With DFT-r2SCAN, we obtain for NiK2Cl5 (I4mm) a V/N of 27.4 A^3/atom.
Calculations on ULi3O4 (Cmmm) with DFT-PBEsol yield a V/N of 10.9 A^3/atom.
Calculations on Ir2Ni (Fmmm) with MACE-MPA-0 (machine-learned potential) yield a V/N of 13.5 A^3/atom.
Calculations on AlV3 (Pm-3n) ((001) biaxial strain, ε = +0.5%) with DFT-PBEsol yield a V/N of 13.3 A^3/atom.